DFT results

According to PBE0-D3(BJ) on r2SCAN+rVV10 geometries, the reaction Si-Si + HF → Si-F + H-Si of one molecule with one Si-Si bond in amorphous SiOₓ with x = 1.5 (modelled as Si44O66) (at one 2.37 Å bond picked for a low product, with the attacked Si bonded to 3 O and 1 Si, and the leaving Si to 2 O and 2 Si at angles of 99°, 109° and 117° to the bond) (remark: barely checked against measurements; the glass is a bond-switching model; other bonds change too; probably about 0.2 eV too low, to judge by coupled cluster on molecules) has a barrier height ΔE‡ relative to the infinitely separated molecule and glass of 1.67 eV and an Ea (from the molecule's lowest state next to the bond) of 1.86 eV.
According to rev-vdW-DF2//r2SCAN+rVV10, the reaction Ta(NtBu)(NMe2)3 → Ta(NtBu)(NMe2)2* + NMe2* (Ta(NtBu)(NMe2)3 = (tert-butylimido)tris(dimethylamido)tantalum) at a full inhibitor layer of aniline (bound by aniline → C6H6N* + ½ H2; 2.0 per nm²), less one molecule per cell, on bare W(110) (1.48 nm² cell) (remark: not checked against measurements; an unconfirmed saddle) has a transition-state energy relative to the separated reactants of -1.81 eV, an activation barrier from the adsorbed state of 0.18 eV and a change in transition-state energy due to the inhibitor (inhibited − uninhibited, most favorable site on each) of 1.91 eV.
According to rev-vdW-DF2//r2SCAN+rVV10, the reaction O-[C3H9Si]* + Hf(OtBu)4 → O-Hf(OtBu)3* + [C3H9Si]OtBu (Hf(OtBu)4 = tetrakis(tert-butoxo)hafnium) at a full inhibitor layer of (dimethylamino)trimethylsilane (bound by SiMe3(NMe2) + H* → SiC3H9* + C2H7N; 2.5 per nm²) on amorphous HfO2 film surface with an areal OH density of 6.7/nm² (supercell area of 1.19 nm²) (remark: not checked against measurements; one patch of a glass that a learned potential made) has a transition-state energy relative to the separated reactants of 1.38 eV, an E(adsorbed products) − E(separated reactants) of -0.11 eV and an overall reaction energy, separated reactants to separated products of -0.28 eV.
According to HSE06-D3(BJ)//r2SCAN+rVV10, the reaction [C4H7O2]* + Hf(NMe2)4 → NMe2* + [C4H7O2]Hf(NMe2)3 (Hf(NMe2)4 = tetrakis(dimethylamido)hafnium) at a full inhibitor layer of butanoic acid (bound by nPrCOOH + OH* → C4H7O2* + H2O; 3.4 per nm²) on amorphous SiO2 with 4.1 OH per nm² (1.45 nm² cell) (remark: not checked against measurements; an unconfirmed saddle; one patch of a glass that a learned potential made; the slab has a lower form) has a transition-state energy relative to the separated reactants of 0.78 eV and an activation barrier from the adsorbed state of 1.62 eV.
According to r2SCAN+rVV10, the reaction Ru(EtCp)(dmpd) → C14H19Ru* + H* (by C-H scission; Ru(EtCp)(dmpd) = (2,4-dimethylpentadienyl)(ethylcyclopentadienyl)ruthenium) on pristine Mo(110) (supercell area of 1.12 nm²) (remark: this method missed its lab check on barriers; a lower path may exist) has a transition-state energy relative to the separated reactants of -3.24 eV.
At the r2SCAN on r2SCAN+rVV10 geometries level, the reaction Si-O + H2 → Si-H + H-O of one molecule with one Si-O bond in organosilicate glass (SiCOH) with one methyl group to each Si (modelled as Si22C22O33H66) (at one 1.63 Å bond picked as typical, with the attacked Si bonded to 3 O and 1 C, and the leaving O to 2 Si at an angle of 133° to the bond) (remark: barely checked against measurements; the glass is a bond-switching model; probably about 0.2 eV too low, to judge by coupled cluster on molecules) shows a barrier height ΔE‡ relative to the infinitely separated molecule and glass of 2.75 eV and an Ea (from the molecule's lowest state next to the bond) of 2.53 eV.
At the PBE0-D3(BJ) on r2SCAN+rVV10 geometries level, the reaction Al-O + HF → Al-F + H-O of one molecule with one Al-O bond in amorphous-phase Al2O3 (one scissile bond of 1.88 Å selected for a low-lying transition state, with 5 O around the target Al and 3 Al around the leaving O, whose other bonds are at 94° and 131° to it) (remark: barely checked against measurements; a learned potential made the glass; probably about 0.2 eV too low, to judge by coupled cluster on molecules; the search is unsure in glasses with a metal) shows a barrier height ΔE‡ relative to the infinitely separated molecule and glass of -0.42 eV.
At the optB88-vdW//r2SCAN+rVV10 level, the reaction [C2H3O2]* + Ru(EtCp)2 → EtCp* + [C2H3O2]Ru(EtCp)* (Ru(EtCp)2 = bis(ethylcyclopentadienyl)ruthenium) at a full inhibitor layer of acetic acid (bound by AcOH → C2H3O2* + ½ H2; 6.8 per nm²) on bare Co(0001) (1.47 nm² cell) (remark: not checked against measurements; a surface atom is drawn up, over an unknown barrier; from a constrained structure, not a true saddle) shows a transition-state energy relative to the separated reactants of 5.34 eV and an activation barrier from the adsorbed state of 6.14 eV.
According to optB88-vdW//r2SCAN+rVV10, the reaction [C5H7O2]* + Ru(tmm)(CO)3 → [C5H7O2]Ru(tmm)(CO)2* + CO (Ru(tmm)(CO)3 = tricarbonyl(trimethylenemethane)ruthenium) at a full inhibitor layer of acetylacetone (enol) (bound by Hacac + OH* → C5H7O2* + H2O; 3.0 per nm²), less one molecule per cell, on hydroxylated monoclinic ZrO2(-111), with 4.5 bridging OH per nm² (1.33 nm² cell) (remark: not checked against measurements; from a constrained structure, not a true saddle; the reference layer relaxed to a lower form) has a transition-state energy relative to the separated reactants of 1.54 eV and an activation barrier from the adsorbed state of 2.29 eV.
At the rev-vdW-DF2//r2SCAN+rVV10 level, the reaction [C5H7O2]* + Ru(tmm)(CO)3 → [C5H7O2]Ru(tmm)(CO)2* + CO (Ru(tmm)(CO)3 = tricarbonyl(trimethylenemethane)ruthenium) at a full inhibitor layer of acetylacetone (enol) (bound by Hacac + OH* → C5H7O2* + H2O; 3.1 per nm²), less one molecule per cell, on amorphous Ta2O5 film surface with an areal OH density of 4.7/nm² (supercell area of 1.27 nm²) (remark: not checked against measurements; one patch of a glass that a learned potential made; the slab has a lower form) shows a transition-state energy relative to the separated reactants of 1.06 eV, an activation barrier from the adsorbed state of 1.83 eV, an E(adsorbed products) − E(separated reactants) of 0.59 eV and an overall reaction energy, separated reactants to separated products of 0.79 eV.
According to PBE0-D3(BJ) on r2SCAN+rVV10 geometries, the reaction Si-O + H2 → Si-H + H-O of one molecule with one Si-O bond in amorphous-phase HfSiO4 (scission of one typical 1.65 Å bond, first shell of attacked Si: 4 O, of departing O: 1 Si + 2 Hf, O-centered angles involving this bond 95° and 127°) (remark: barely checked against measurements; a learned potential made the glass; other bonds change too; probably about 0.2 eV too low, to judge by coupled cluster on molecules; the search is unsure in glasses with a metal; a higher saddle may lie on the way) has a barrier height ΔE‡ relative to the infinitely separated molecule and glass of 2.55 eV and an Ea (from the molecule's lowest state next to the bond) of 2.66 eV.
According to optB88-vdW//r2SCAN+rVV10, the reaction HfCp(NMe2)3 → Hf(C5H5)(NMe2)2* + NMe2* (HfCp(NMe2)3 = (cyclopentadienyl)tris(dimethylamido)hafnium) at a full inhibitor layer of 3-hexyne (bound by hexyne → C6H9* + ½ H2; 3.2 per nm²) on bare Ru(0001) (1.57 nm² cell) (remark: not checked against measurements; from a constrained structure, not a true saddle; the inhibitors move aside, over an unknown barrier) has a transition-state energy relative to the separated reactants of 2.78 eV, an activation barrier from the adsorbed state of 3.82 eV and a change in transition-state energy due to the inhibitor (inhibited − uninhibited, most favorable site on each) of 4.49 eV.
According to PBE0-D3(BJ) on r2SCAN+rVV10 geometries, the reaction Si-H + H2O → Si-OH + H2 of one molecule with one Si-H bond in hydrogenated amorphous silicon (a-Si:H) containing 10% hydrogen (H12Si108 supercell) (lowest value found among bonds of this type) (remark: barely checked against measurements; a learned potential made the glass; some cells of the glass have a lower form; probably about 0.2 eV too low, to judge by coupled cluster on molecules) has a barrier height ΔE‡ relative to the infinitely separated molecule and glass of 1.25 eV.
At the optB88-vdW//r2SCAN+rVV10 level, the reaction [C6H15O3Si]* + Hf(NMe2)4 → NMe2* + [C6H15O3Si]Hf(NMe2)3* (Hf(NMe2)4 = tetrakis(dimethylamido)hafnium) at a full inhibitor layer of trimethoxy(propyl)silane (bound by Si(nPr)(OMe)3 → SiC6H15O3* + ½ H2; 1.8 per nm²) on pristine Pt(111) (supercell area of 1.67 nm²) (remark: not checked against measurements; an unconfirmed saddle) shows a transition-state energy relative to the separated reactants of 0.15 eV and an activation barrier from the adsorbed state of 1.16 eV.
At the rev-vdW-DF2 on r2SCAN+rVV10 geometries level, the reaction Si-H + H2 → Si-H + H2 of one molecule with one Si-H bond in hydrogenated amorphous silicon nitride (SiN:H) with 20% H (modelled as Si44N62H26) (at one 1.48 Å bond picked as typical, with the attacked Si bonded to 1 H and 3 N, and the leaving H to 1 Si) (remark: barely checked against measurements; the glass is a bond-switching model; other bonds change too; probably about 0.2 eV too low, to judge by coupled cluster on molecules) shows a barrier height ΔE‡ relative to the infinitely separated molecule and glass of 2.56 eV and an Ea (from the molecule's lowest state next to the bond) of 2.57 eV.
According to r2SCAN+rVV10, the reaction H2O(g) → OH* + H* (dissociative adsorption) at neighbouring atoms of two dimers in one row (bare Ge and bare Ge) on clean Si(001)-2×1 (2.36 nm² cell) (remark: this method missed its lab check on barriers; a state with two lone dangling bonds may have a lower, spin-polarized form) has a transition-state energy relative to the separated reactants of 0.11 eV and a reverse activation energy of 1.30 eV.
At the r2SCAN+rVV10 level, the reaction Zr-O + H2O → Zr-OH + H-O of one molecule with one Zr-O bond in amorphous Zr2Al2O7 (at one 2.18 Å bond picked for a low transition state, with the attacked Zr bonded to 6 O, and the leaving O to 3 Zr at angles of 104° and 133° to the bond) (remark: barely checked against measurements; a learned potential made the glass; other bonds change too; probably about 0.2 eV too low, to judge by coupled cluster on molecules; the search is unsure in glasses with a metal; the attacked bond doesn't fully break; a higher saddle may lie on the way) shows a barrier height ΔE‡ relative to the infinitely separated molecule and glass of -0.08 eV.
At the optB88-vdW//r2SCAN+rVV10 level, the reaction Ru(tmm)(CO)3 → Ru(tmm)(CO)2* + CO* (Ru(tmm)(CO)3 = tricarbonyl(trimethylenemethane)ruthenium) at a full inhibitor layer of pyridine (bound by pyridine → C5H4N* + ½ H2; 4.7 per nm²), less one molecule per cell, on bare Cu(111) (1.48 nm² cell) (remark: not checked against measurements; an unconfirmed saddle; the inhibitors move aside, over an unknown barrier) shows a transition-state energy relative to the separated reactants of 1.44 eV, an activation barrier from the adsorbed state of 2.19 eV and a change in transition-state energy due to the inhibitor (inhibited − uninhibited, most favorable site on each) of 1.48 eV.
According to ωB97M-V//r2SCAN+rVV10 with a CCSD(T) cluster correction, the reaction B2H6 → B2H6* (in which its B-H bond parts) on amorphous Si3N4, surface groups: 4.3 NH2/nm² + 4.3 NH/nm² (supercell area of 1.16 nm²) (remark: r2SCAN+rVV10 missed its lab check on barriers; its edge-sharing tetrahedra may be unusually reactive; one patch of a glass that a learned potential made; the slab has a lower form) has a transition-state energy relative to the separated reactants of -0.25 eV.
According to r2SCAN+rVV10, the reaction Si-C + HF → Si-F + H-C of one molecule with one Si-C bond in H-free a-SiO_xC_y with 9 at.% C (cell composition Si42C10O64) (r(Si–C) = 2.05 Å, one bond selected for low ETS, attacked Si CN = 2 (O) + 2 (C), leaving C CN = 4 (Si), θ(Si–C–Si) = 100°/101°/113° to this bond) (remark: barely checked against measurements; the glass is a bond-switching model; probably about 0.2 eV too low, to judge by coupled cluster on molecules) has a barrier height ΔE‡ relative to the infinitely separated molecule and glass of 0.83 eV and an Ea (from the molecule's lowest state next to the bond) of 1.25 eV.
At the rev-vdW-DF2//r2SCAN+rVV10 level, the reaction O-[C4H12NSi]* + Hf(NMe2)4 → O-Hf(NMe2)3* + [C4H12NSi]NMe2* (Hf(NMe2)4 = tetrakis(dimethylamido)hafnium) at a full inhibitor layer of bis(dimethylamino)dimethylsilane (bound by SiMe2(NMe2)2 + H* → SiC4H12N* + C2H7N; 2.0 per nm²) on amorphous TiO2 with 4.1 OH per nm² (1.46 nm² cell) (remark: not checked against measurements; from a constrained structure, not a true saddle; one patch of a glass that a learned potential made; the true top may be higher) shows a transition-state energy relative to the separated reactants of 0.40 eV and an activation barrier from the adsorbed state of 1.15 eV.
At the PBE0-D3(BJ) on r2SCAN+rVV10 geometries level, the reaction Si-CH3 + H2 → Si-H + CH4 of one molecule with one Si-CH3 bond in amorphous carbon-doped silicon oxide (SiCOH) with a methyl/Si molar ratio of one third (represented by Si30C10O55H30) (scission of a representative 1.83 Å bond, with 3 O and 1 C around the attacked silicon and 3 H and 1 Si around the leaving carbon, whose other bonds lie 110°, 111° and 112° from it) (remark: barely checked against measurements; the glass is a bond-switching model; other bonds change too; probably about 0.2 eV too low, to judge by coupled cluster on molecules) shows a barrier height ΔE‡ relative to the infinitely separated molecule and glass of 2.95 eV and an Ea (from the molecule's lowest state next to the bond) of 2.98 eV.
According to r2SCAN on r2SCAN+rVV10 geometries, the reaction Si-N + NH3 → Si-NH2 + H-N of one molecule with one Si-N bond in amorphous Si4O5N2 (at one 1.81 Å bond picked for a low transition state, with the attacked Si bonded to 2 O and 2 N, and the leaving N to 3 Si at angles of 86° and 150° to the bond) (remark: barely checked against measurements; a learned potential made the glass; probably about 0.2 eV too low, to judge by coupled cluster on molecules) has a barrier height ΔE‡ relative to the infinitely separated molecule and glass of 0.38 eV.
At the r2SCAN on r2SCAN+rVV10 geometries level, the reaction C=C + H2O → C(OH)-CH of one molecule with one C=C bond in hydrogenated amorphous carbon (a-C:H) with 36% H (modelled as C96H54) (at one 1.34 Å bond picked as typical, with the attacked C bonded to 1 H and 2 C, and the double bond's other C to 3 C at angles of 117° and 126° to the bond) (remark: barely checked against measurements; the glass is a bond-switching model; probably about 0.2 eV too low, to judge by coupled cluster on molecules) shows a barrier height ΔE‡ relative to the infinitely separated molecule and glass of 2.83 eV and an Ea (from the molecule's lowest state next to the bond) of 2.33 eV.